Calculated properties

Formula, Case, Method, Remark, Result
Si40C44H60 model of a-SiC:H at 42 at% H, "reaction Si-H + H2S → Si-SH + H2 of one molecule with one Si-H bond, at a representative 1.48 Å bond, Si site with 1 H, 1 C and 2 Si, departing H bonded to 1 Si", r2SCAN+rVV10, the glass is a bond-switching model, "change in zero-point energy on forming the prereaction complex from the gas-phase molecule and the empty glass 0.07 eV; ZPE correction to the barrier measured from the separated reactants (free gas and empty glass) 0.00 eV; zero-point vibrational energy correction to ΔE_rxn (from the separated molecule and glass, by-product taken out to the gas phase) -0.10 eV"
BPSG with an atomic ratio B:P:Si = 3:2:14 (modeled as Si28B6P4O75), "reaction Si-O + HCl → Si-Cl + H-O of one molecule with one Si-O bond, representative scissile bond of 1.6 Å, attacked Si center 4-fold coordinated by O, departing O 2-fold by Si with a bond angle of 138°", r2SCAN+rVV10, the glass is a bond-switching model, change in zero-point energy on forming the prereaction complex from the gas-phase molecule and the empty glass 0.06 eV